At the WC level, the (100) surface of intermetallic V5GaAl2 (space group I4/mmm, #139) (9.1 Å film) shows a work function φ of 4.5 eV. At the SCAN+rVV10 level, a (10-10)-cut slab of intermetallic Ca2Ag (about 7 Å thick, with Mg for the outermost Ca) shows a work function φ of 3.2 eV. At the SCAN+rVV10 level, the (110) surface of NaCdAs (space group F-43m) (13.8 Å film) shows an electron affinity (EA) of 3.4 eV. According to HSE06, a neutral Sn-site vacancy (V_Sn) in intermetallic Nb2Sn (space group I4/mmm, #139) (27-atom cell) has a density of states within about 0.4 eV of the Fermi energy of 0.533 states/eV per atom. At the HISS level, the (101) surface of intermetallic Cr8Rh (space group I4/mmm, #139) (8.1 Å film) shows a density of states within about 0.2 eV of the Fermi energy of 0.494 states/eV per atom. According to PBEsol, a neutral Te vacancy (site 1 of 2) in La5GaTe8 (space group I-4) (28-atom cell, from the pure elements) has a formation enthalpy of 3.0 eV. At the HSE06 level, an Al-for-Mg substitution (Al_Mg) in intermetallic Mg2NiCu3 (space group R-3m, #166) (1 in 8) shows a density of states within about 0.4 eV of the Fermi energy of 0.271 states/eV per atom. At the r2SCAN level, the (100) surface of strontium lead selenide (Sr4PbSe5) (space group I4/m, #87) (14.7 Å film) shows an ionization potential of 4.4 eV. According to HISS, a (100)-cut slab of indium aluminum oxide (InAlO3) (about 10 Å thick (on the ordered crystal's own axes), with Se for the outermost O) has a computed Eg of 2.5 eV. According to HSE06, a Zr-for-Ta substitution (Zr_Ta) in tantalum molybdenum nitride (TaMoN) (space group P4/nmm, #129) (1 in 8) has a substitution energy of -1.3 eV. At the OFR2 level, Li substituting for Al in A15 Nb3Al (space group Pm-3n) (6.25% Li) shows a density of states within about 0.4 eV of the Fermi energy of 1.259 states/eV per atom. At the PBEsol+SOC level, a neutral Au-site vacancy (V_Au) (next to 10 Au and 2 Ca) in intermetallic CaAu7 (space group Fm-3m, #225) (32-atom cell, Au-rich) (remark: doubtful: it includes the strain energy of another functional's geometry) shows a formation enthalpy of 0.7 eV. According to HSE06, the (11-20) surface of TiWN2 (space group P3m1) (4.6 Å film) (remark: doubtful) has a computed minimum direct band gap of 0.327 eV. According to HSEsol, the (11-20) surface of titanium ruthenium antimonide (Ti2Ru3Sb2) (space group R3m, #160) (4.4 Å film) has a computed Eg of 0.6 eV. At the HSE12s level, the (100) surface of yttrium scandium aluminum nitride (Y2Sc2AlN5) (space group C2/m, #12) (4.7 Å film) shows a work function φ of 3.3 eV. At the HSE06 level, intermetallic Au2Cu13 (space group P-1, #2) shows a density of states within about 0.4 eV of the Fermi energy of 0.211 states/eV per atom.